Relaxed structures from a DFT study of the gas-phase protolysis Co(EtCp)2 + HCl → Co(EtCp)Cl + EtCpH; EtCpH: 1-ethylcyclopentadiene

They can include metastable forms and fragments. Learned potentials proposed many of the starting structures.

A free molecule (7 C, 1 Cl, 1 Co and 9 H atoms, quartet), relaxed in ωB97X-D3(BJ):
18
pbc="F F F"
Co 0.593 -0.874 1.413
C -0.275 -1.121 -2.055
H -0.802 -1.418 -2.975
H -0.243 -1.993 -1.382
H 0.763 -0.874 -2.331
C -0.972 0.065 -1.384
H -2.018 -0.195 -1.156
H -1.013 0.918 -2.084
C -0.304 0.521 -0.112
C -0.939 0.721 1.146
H -2 0.567 1.346
C 0.044 1.127 2.096
H -0.136 1.36 3.146
C 1.3 1.179 1.425
H 2.255 1.465 1.867
C 1.084 0.799 0.066
H 1.852 0.732 -0.705
Cl 0.81 -2.979 1.679

The products' complex (14 C, 1 Cl, 1 Co and 19 H atoms, doublet), relaxed in ωB97X-D3(BJ):
35
pbc="F F F"
Co -0.34 0.626 1.061
C -0.029 -3.183 -2.865
H 0.938 -2.744 -2.573
H 0.148 -4.233 -3.146
H -0.389 -2.65 -3.759
C -1.033 -3.087 -1.721
H -0.651 -3.633 -0.84
H -1.98 -3.588 -1.996
C -1.337 -1.689 -1.276
C -0.797 -0.532 -1.718
H -0.055 -0.424 -2.51
C -1.3 0.583 -0.903
H -1.218 1.629 -1.201
C -2.144 0.087 0.08
H -2.891 0.674 0.618
C -2.295 -1.401 -0.147
H -3.334 -1.607 -0.465
C 3.092 1.319 -0.008
H 4.148 1.027 -0.11
H 2.952 2.255 -0.573
H 2.472 0.535 -0.472
C 2.715 1.484 1.462
H 3.346 2.257 1.935
H 2.909 0.544 2.001
C 1.272 1.851 1.68
C 0.438 2.606 0.833
H 0.719 3.054 -0.119
C -0.882 2.605 1.407
H -1.762 3.077 0.966
C -0.841 1.941 2.663
H -1.68 1.779 3.337
C 0.469 1.421 2.801
H 0.825 0.774 3.603
Cl 0.606 -1.336 1.216
H -2.09 -2.02 0.739

An intermediate (14 C, 1 Cl, 1 Co and 19 H atoms, doublet), relaxed in ωB97X-D3(BJ):
35
pbc="F F F"
Co -0.359 0.506 0.294
C 3.506 0.9 0.694
H 2.978 1.66 0.096
H 3.663 1.312 1.705
H 4.496 0.75 0.239
C 2.73 -0.411 0.722
H 2.626 -0.86 -0.283
H 3.272 -1.168 1.316
C 1.351 -0.317 1.292
C 0.375 -1.457 1.207
H 0.711 -2.371 1.727
C -0.883 -0.848 1.76
H -1.844 -1.359 1.815
C -0.595 0.392 2.33
H -1.296 1.036 2.862
C 0.779 0.731 2.017
H 1.263 1.676 2.263
C -2.661 -1.786 -1.248
H -3.181 -2.577 -1.809
H -3.407 -1.285 -0.607
H -1.912 -2.277 -0.61
C -1.973 -0.816 -2.207
H -2.696 -0.454 -2.96
H -1.168 -1.349 -2.733
C -1.369 0.394 -1.546
C -0.054 0.889 -1.725
H 0.725 0.376 -2.29
C 0.081 2.097 -0.954
H 0.99 2.694 -0.871
C -1.156 2.377 -0.319
H -1.373 3.214 0.343
C -2.025 1.288 -0.626
H -3.042 1.165 -0.25
Cl 1.108 -2.314 -1.759
H 0.341 -1.812 0.117
